Simulation summary

We ran DFT (r2SCAN) on the chromium carbide Cr₂C (Pnma, no. 62) and found that its calculated bandgap is 0.0 eV.
We ran hybrid DFT (HSE06) on the actinium aluminum tin oxide Ac₃Al₅SnO₁₄ (P321, no. 150) and found that its calculated bandgap is 5.5 eV.
When CePdBi (F-43m) is calculated with r2SCAN+rVV10, the B/G ratio is 2.20, the longitudinal elastic wave velocity (vl) is 3.69 km/s, the sound velocity vT (shear mode) is 1.97 km/s, the mean sound speed is 2.20 km/s, the θD is 219 K and the minimum lattice thermal conductivity is 0.48 W/mK.
When the rhodium silicide Rh₅Si₃ (Pbam, no. 55) is calculated with DFT (r2SCAN), the imaginary dielectric function ε2 (interband only) at 3 eV is 14 and the imaginary dielectric function ε2 (interband only) at 5 eV is 8.3.
We ran DFT (r2SCAN) on CaAuAl intermetallic (P4/nmm, no. 129) and found that its imaginary dielectric function ε2 (interband only) at 3 eV is 8.5 and its imaginary dielectric function ε2 (interband only) at 5 eV is 5.2.
When the calcium copper plutonium oxide CaCuPu₂O₈ (Cmmm, no. 65) is calculated with r2SCAN+U, the total magnetic moment per atom is 0.0 μB/atom.
When the palladium platinum telluride PdPtTe₃ (R3̄m, no. 166) is calculated with r2SCAN+rVV10, the imaginary dielectric function ε2 (interband only) at 0.5 eV is 57, the imaginary dielectric function ε2 (interband only) at 0.75 eV is 66, the imaginary dielectric function ε2 (interband only) at 1 eV is 63, the imaginary dielectric function ε2 (interband only) at 1.25 eV is 44, the imaginary dielectric function ε2 (interband only) at 1.5 eV is 33 and the imaginary dielectric function ε2 (interband only) at 2 eV is 23.
When Y₅Te₄Se (I4/mmm, no. 139) is calculated with r2SCAN+rVV10, the 450 nm reflectance is 17 %, the 550 nm reflectance is 24 %, the 633 nm reflectance is 45 % and the 650 nm reflectance is 48 %.
When MnAu₆In₂ intermetallic (P4₂/mnm, no. 136) is calculated with DFT (r2SCAN), the total magnetic moment per atom is 0.0 μB/atom.
We ran DFT (r2SCAN) on the scandium tin arsenide Sc₁₀Sn₃As₃ (P6̄2m, no. 189) and found that its D(EF) is 0.63 per eV per atom.
We ran DFT (r2SCAN) on Hg₂CdO₂(SeO₄) (P1̄, no. 2) and found that its rigidity modulus is 17.8 GPa, its Young's modulus E is 48.8 GPa, its negative ratio of transverse to axial strain is 0.37, its crystal density is 7.35 g/cm3, its bulk modulus of elasticity is 55.9 GPa and its universal anisotropy factor AU is 2.3.
When Y₆CN₂S₃ (C2/m, no. 12) is calculated with DFT (r2SCAN), the imaginary dielectric function ε2 (interband only) at 0.5 eV is 1.4, the imaginary dielectric function ε2 (interband only) at 0.75 eV is 0.39, the imaginary dielectric function ε2 (interband only) at 1 eV is 0.56, the imaginary dielectric function ε2 (interband only) at 1.25 eV is 1.1, the imaginary dielectric function ε2 (interband only) at 1.5 eV is 2.2 and the imaginary dielectric function ε2 (interband only) at 2 eV is 1.7.
When CaAuZn₃ intermetallic (Cmcm, no. 63) is calculated with DFT (r2SCAN), the occupation n_5d per Au atom is 9.8, the EF-referenced center of mass of the occupied Au 5d partial DOS is -4.99 eV, the occupation n_3d per Zn atom is 10 and the EF-referenced center of mass of the occupied Zn 3d partial DOS is -7.54 eV.
We ran DFT (r2SCAN) on La3Cu2Zn2P4 (P-3m1) and found that its mean atoms-in-molecules (AIM) basin volume for La is 22.2 Å^3, its mean atoms-in-molecules (AIM) basin volume for Cu is 15.6 Å^3, its mean atoms-in-molecules (AIM) basin volume for Zn is 13.9 Å^3 and its mean atoms-in-molecules (AIM) basin volume for P is 23.5 Å^3.
We ran DFT (r2SCAN) on MnRu₂Ir₅ intermetallic (I4/mmm, no. 139) and found that its imaginary dielectric function ε2 (interband only) at 0.5 eV is 214, its imaginary dielectric function ε2 (interband only) at 0.75 eV is 135, its imaginary dielectric function ε2 (interband only) at 1 eV is 93, its imaginary dielectric function ε2 (interband only) at 1.25 eV is 65, its imaginary dielectric function ε2 (interband only) at 1.5 eV is 51 and its imaginary dielectric function ε2 (interband only) at 2 eV is 42.
When Cs₂Cu₂Sb₂Se₅ (P1̄, no. 2) is calculated with r2SCAN+rVV10, the rigidity modulus is 10.7 GPa, the Young's modulus E is 27.7 GPa, the negative ratio of transverse to axial strain is 0.30, the crystal density is 5.16 g/cm3, the bulk modulus of elasticity is 21.6 GPa and the universal anisotropy factor AU is 0.97.